Simulation summary

monoclinic ZrO2 [P21/c], complex of a missing O atom and a Cl dopant on an O site, charge -2, spin 1/2, on the O site with 4 Zr at a mean 2.21 Å and the O site with 3 Zr at a mean 2.09 Å, about C1 symmetry, nucleus: Zr with 6 O at 2.06 to 2.26 Å, 3.47 Å from the atom with the most spin
functional: r2SCAN on HSE06 geometries
remark: not checked against measurements
⁹¹Zr quadrupole coupling constant CQ: -39.6 MHz

amorphous multicomponent oxide with In, Ga and Zn cations in a mole ratio of 5:1:6, Zn atom (neighbours O at 1.96, 1.99 and 2.01 Å; H at 1.75 Å; nearest metal Zn at 3.23 Å; 1.75 Å from the defect) at an O vacancy holding one H (charge +1; as H on metal; the missing O was bonded to 1 In, 1 Ga and 2 Zn; nearest metals Zn at 1.9 Å, In at 2.0 Å, Ga at 2.9 Å, Zn at 3.5 Å and Zn at 3.6 Å)
functional: HSE06 ΔSCF on r2SCAN geometries
remark: not checked against measurements; a learned potential made the glass; includes a lasting rearrangement of the glass; without the cell's charged background, about 0.2 eV higher per unit of positive charge
ΔBE(Zn 2p) relative to the Zn mean in the defect-free film: 0.17 eV

Ti(C2H5)Cl3(ads) on Al3Ti(110) with Al termination
functional: rev-vdW-DF2
intra-adsorbate C–C bond length: 1.54 Å
largest Ti-Cl bond length inside the adsorbate: 2.47 Å

the reaction MoCp2Cl2* + SiH3* → MoCp2Cl* + SiH3Cl* on Mo(110)
functional: optB88-vdW//rev-vdW-DF2
remark: the same calculation in rev-vdW-DF2 missed its lab check; the barrier may be far too high, as the path may not begin at the reactant's lowest pose; only an estimate, as no saddle converged
ΔE‡ from the separately adsorbed reactants: 1.87 eV

surface reaction TiBr* → Ti* + Br* on the N/Ti-terminated TiN(100) surface
functional: rev-vdW-DF2
remark: this method puts whole depositions too far uphill
reaction energy for separately adsorbed reactants and products: 0.97 eV

In-Ta co-doped m-HfO2 (P21/c), 6.25 cat% In and 6.25 cat% Ta, stress-free, one quasi-random Hf28In2Ta2O64 cell
functional: HSE06
remark: not checked against measurements
computed band gap (counting any defect levels): 5.25 eV

cation–anion co-doped tetragonal Hf0.5Zr0.5O2 (P42/nmc) with Ta on 3.12% of cation sites and N on 1.56% of anion sites, stress-free, one quasi-random Zr16Hf15TaO63N cell
functional: LDA
remark: the same calculation in r2SCAN+rVV10 missed its lab check
total energy relative to the ferroelectric orthorhombic phase (Pca21): 40.8 meV per formula unit

the reaction O2* → 2 O* on Ru(0001) precovered with 1.3 chd per nm², 1.59 nm² cell, chd: 1,3-cyclohexadiene
functional: harmonic transition-state theory on rev-vdW-DF2
remark: this method missed its lab check on clean surfaces' barriers; the search may have missed a lower arrangement of the layer; any barrier to entering the layer is left out; the saddle is mainly another motion than the bond's breaking
log10(sr) at 300 °C, with sr the reactive sticking coefficient without blocking by the layer: 0.0

gas-phase ligand exchange WH2Cp2 + SiH2Cl2 → WHCp2Cl + SiH3Cl
functional: PBE0-D3(BJ)//ωB97X-D3(BJ)
remark: not checked against measurements
heat of reaction ΔH at 298 K: 29.4 kJ mol⁻¹

zinc-blende GaP [F-43m], Ta at an interstitial site
functional: HSE06
remark: a lower state may be missing; this method missed its lab check on levels
E_ZPL (electron capture, initial charge +2): 1.25 eV
Franck–Condon shift for electron capture at charge +2: 0.18 eV
mean phonon energy of the q → q − 1 electron-capture transition with q = +2: 29 meV
lower limit of the Huang-Rhys parameter for electron capture at q = +2: 6.1
classical CC-diagram barrier to nonradiative electron trapping by a defect of charge +2: 1.65 eV
luminescence band maximum for radiative capture of an electron by the defect with charge +2: 1.07 eV

H2O/HfSi(210) (Si termination, lattice parameters b < c < a)
functional: rev-vdW-DF2
remark: this method missed its lab check
chemisorption or physisorption energy (negative if bound): -0.97 eV

wurtzite ZnO with 25% Sr on the cation sublattice, stress-free, one quasi-random Zn36Sr12O48 cell, single domain
functional: HSE06
remark: the same calculation in r2SCAN+rVV10 missed its lab check; uncertain, as one strain is very soft
piezoelectric strain constant d33: 20.6 pm/V
piezoelectric strain constant d31: -10.0 pm/V
piezoelectric strain constant d15: -15.1 pm/V